First-principles data

Task: estimate the HSE06 result for ZnAl2As2S in Cmc21.
Answer: formation energy from the elements -0.72 eV/atom

Task: estimate the r²SCAN+rVV10 result for ZnAl6Si2 in C2/m.
Answer: formation energy from the elements 0.15 eV/atom